First-principles data

Formula & Symmetry & Case & Method & Remark & Result \\
\hline
(010)-oriented orthorhombic Si$_2$P$_2$S surface & Cmc2$_1$, #36 & film thickness 6.3 Å & PBE & - & ionization potential 4.9 eV \\
(110)-oriented tetragonal RbKBrI surface & P4/mmm, #123 & film thickness 14.1 Å & PBE+D3(BJ) & - & calculated E$_{gap}$ 4.1 eV \\
monoclinic Sn$_5$C$_4$Ge & Cm, #8 & neutral Sn vacancy defect (Vac$_{Sn}$) (site 5 of 5), vs. pure elements, 30 atoms/cell & LDA & doubtful: it includes the strain energy of another functional's geometry & E$_f$ 4.9 eV \\
(11$\bar{2}$0)-oriented rhombohedral intermetallic TiRh surface & R$\bar{3}$m, #166 & film thickness 8.8 Å & AM05 & - & density of electronic states g(E) within roughly 0.2 eV on either side of the Fermi level 1.086 states/eV per atom \\
monoclinic Si$_5$GeSn$_4$ & Cm, #8 & - & vdW-DF-C09 & - & enthalpy of formation 0.1 eV per atom \\
tetragonal strontium copper oxide (Sr$_2$CuO$_4$) & I4/mmm, #139 & (001) surface plane, film thickness 6.2 Å & PBE+D3(BJ) & doubtful: it includes the strain energy of another functional's geometry & surface energy γ 0.8 J m-2 \\
rhombohedral BaSnPCl & R3m, #160 & free-standing 2D crystal, 4L & optB88-vdW & - & cleavage energy E$_{cl}$ 0.5 J m-2 \\
rhombohedral manganese mercury telluride (MnHgTe$_2$) & R3m, #160 & (11$\bar{2}$0) surface plane, film thickness 6.8 Å & PBE & not the ground state & work function φ 4.4 eV \\
monoclinic La$_2$C$_2$IBr & Cm, #8 & - & PBE+D3(BJ) & - & unit-cell parameter a 7.484 angstrom; b lattice parameter 4.082 angstrom; c-axis length 10.35 angstrom; crystallographic density D$_x$ 5.356 g/cc; avg. NN distance r$_{NN}$ 2.320 angstrom; lattice angle β of the conventional cell 94.01 ° \\
(11$\bar{2}$0)-oriented rhombohedral In$_2$Ga$_3$PAs$_4$ surface & R3m, #160 & film thickness 8.2 Å & r2SCAN & - & ionization potential 5.3 eV \\
Lu2TaNbO8 & I-4m2 & - & r2SCAN & - & enthalpy of formation -3.4 eV per atom \\
orthorhombic gallium aluminum antimonide (Ga$_2$AlSb$_3$) & C222$_1$, #20 & Ga-site Mg (Mg$_{Ga}$) (site 1 of 2), 6.25% Mg substitution & rSCAN & - & calculated largest gap near E$_F$ 0.818 eV; calculated E$_{gap}$ (HOMO-LUMO) 0.000 eV \\
monoclinic Ti$_2$SiGe & C2/m, #12 & - & PET-MAD-S 1.6 (machine-learned potential) & - & enthalpy of formation -0.5 eV per atom \\
(100)-oriented orthorhombic MnZnF$_2$Cl$_2$ surface & Cmmm, #65 & film thickness 13.6 Å & PBEsol+U & - & largest local magnetic moment (spin contribution) 4.598 Bohr magnetons \\
hexagonal scandium niobium indium carbide (ScNbInC) & P6$_3$mc, #186 & (10$\bar{1}$0) surface plane, film thickness 8.4 Å & PBEsol & doubtful: it includes the strain energy of another functional's geometry & surface energy γ 2.4 J m-2 \\
tetragonal Zr$_2$As$_3$Se & P4mm, #99 & neutral Zr vacancy defect (Vac$_{Zr}$) (next to 8 As and 1 Se), vs. pure elements, 24 atoms/cell & rVV10 & doubtful: it includes the strain energy of another functional's geometry & E$_f$ 3.4 eV \\